First-principles data

transition-state theory on r2SCAN+rVV10 gives the reaction Mo(cht)(CO)3 → Mo(cht)(CO)2* + CO (Mo(cht)(CO)3 = tricarbonyl(cycloheptatriene)molybdenum) at a full inhibitor layer of bis(dimethylamino)dimethylsilane (bound by SiMe2(NMe2)2 + H* → SiC4H12N* + C2H7N; 1.8 per nm²) on a-Al2O3 with an OH site density of 7.2 sites/nm² (at a gas pressure of 10 Pa, in a 1.11 nm² simulation cell) (remark: not checked against measurements; from a constrained structure, not a true saddle; one patch of a glass that a learned potential made; the constraint may raise the top; the slab has a lower form; with estimated vibrations) a log10(A / s⁻¹) for the reaction from the adsorbed state at 250 °C of 11.8 and a log10 of the rate constant from the adsorbed state in s⁻¹ at 250 °C of -10.7.
transition-state theory on ωB97M-V//r2SCAN+rVV10 with a CCSD(T) cluster correction predicts that the etch step (*O)SiF3 + H2O(g) → *OH + SiF3(OH)(g) (H2O breaking the last Si-O back bond; once the site has reacted with 1 HF) on OH-covered SiO2 (0001) surface (α-quartz model) with 9.7 silanediol-type hydroxyls per nm², counted as OH (cell area 1.44 nm²) (remark: r2SCAN+rVV10 missed its lab check on barriers) has a log10 of the rate in s⁻¹ at which a free site reacts over the barrier with the gas at 1 Torr, 25 °C of -16.6, a log10 of the rate in s⁻¹ at which a free site reacts over the barrier with the gas at 1 Torr, 250 °C of -9.1, a log10 of the rate in s⁻¹ at which a free site reacts over the barrier with the gas at 1 Torr, 600 °C of -5.0, a log10 k (k in s⁻¹) at 25 °C, starting from the adsorbed state of -8.2 and a log10 k (k in s⁻¹) at 250 °C, starting from the adsorbed state of 0.9.